DFT results

wurtzite boron antimonide | PET-OMat-S (machine-learned potential) | atomic volume: 18.4 A^3/atom
hafnium vanadium nitride (HfV3N4) [P4/mmm] | rSCAN (remark: doubtful: it includes the strain energy of another functional's geometry) | formation energy: -1.35 eV atom⁻¹
Ti-Mo-Ru compound TiMoRu2 [P4/mmm], at the lattice parameters of TiNbRu2 | PET-MAD-S 1.6 (machine-learned potential) (remark: without LO-TO splitting) | top zone-centre optical mode: 245 cm^-1
NaLiBi2O6 [R3] | DFT (PBEsol) | atomic volume: 12.6 A^3/atom